Calculated properties

Within r2SCAN meta-GGA, a (100) film of Mg6AuGa (about 7 Å thick ({110} on the underlying tetragonal axes)) is found to have a WF of 3.87 eV.

The (101) surface of Ta4FeRh (P4/mcc) (7.8 Å film) was studied in r2SCAN meta-GGA, where its WF equals 4.33 eV.

Within HISS, the (11-20) surface plane of titanium(II) selenide (TiSe) (P-6m2) (8.4 Å film) is found to have a WF of 3.83 eV.

The (010) surface of IrPTe (Pmn21) (19.6 Å film) was studied in sX-LDA (remark: doubtful), where its WF equals 5.09 eV.

Within HSE06 hybrid DFT, Ir2Mo(0 0 1) (I4_1/amd) (11.5 Å film) is found to have a WF of 5.15 eV.

The (111) surface of Nb2Ru6B (Fm-3m) (13.6 Å film) was studied in r2SCAN meta-GGA, where its WF equals 4.98 eV.

Within vdW-DF3-opt1, Pt8Zr(1 0 0) (I4/mmm) (8.4 Å film) is found to have a WF of 5.59 eV.

Within r2SCAN meta-GGA, W2Ti(0 0 1) (I4/mmm) (14.2 Å film) is found to have a WF of 4.03 eV.

Within HSE06 hybrid DFT, Ga2IrSc(0 0 1) (P2_1/m) (14.4 Å film) is found to have a WF of 3.37 eV.

Pt5Cr(0 1 0) (Cmmm) (17.5 Å film) was studied in HISS (remark: doubtful), where its WF equals 5.55 eV.

The (100) surface of Re3Ru (Imm2) (6.8 Å film) was studied in r2SCAN meta-GGA, where its WF equals 4.57 eV.

Within HSE06 hybrid DFT, NiPdPtFe(11-20) (R3m) (6.7 Å film) is found to have a WF of 4.38 eV.

Within DFT (PBEsol), SnRh2(0 0 1) (Pnma) (16.0 Å film) is found to have a WF of 4.65 eV.

Within DFT (PBEsol), the (1 0 0) surface plane of aluminum orthoarsenate (AlAsO4) (P2_1) (8.9 Å film) (remark: doubtful: a missing or small moment may come from starting with too little spin, or none) is found to have a WF of 7.38 eV.

Within DFT (PBEsol), the (101) surface of ScZr4Cu (P4/mmm) (12.3 Å film) is found to have a WF of 3.42 eV.

Within r2SCAN meta-GGA, Y3C2(11-20) (P-3m1) (3.6 Å film) is found to have a WF of 2.06 eV.

GaPt8(1 0 0) (I4/mmm) (8.3 Å film) was studied in HSE06 hybrid DFT, where its WF equals 5.23 eV.

The (1 0 0) surface plane of trinickel aluminide (Ni3Al) (Pmmn) (6.1 Å film) was studied in r2SCAN meta-GGA, where its WF equals 5.00 eV.

Within DFT (PBEsol), ZnCuOS(11-20) (P3m1) (5.0 Å film) is found to have a WF of 5.62 eV.

A two-dimensional structure of PtCoSe4 was studied in DFT-LDA, where its WF equals 5.64 eV.

A (0001) surface slab of W3Nb4 (about 13 Å thick ({111} on the underlying cubic axes), with Cr for the outermost W) was studied in r2SCAN meta-GGA, where its WF equals 4.20 eV.

W2Sc2C3(0 0 1) (C2/m) (10.3 Å film) was studied in r2SCAN meta-GGA, where its WF equals 4.40 eV.

Within HSE06+D3(BJ), a two-dimensional structure of Sn2VS6 (R-3) (2 layers) is found to have a WF of 6.15 eV.

Within optB88-vdW, AlZn4Pd5(1 1 0) (P4/mmm) (4.4 Å film) is found to have a WF of 4.43 eV.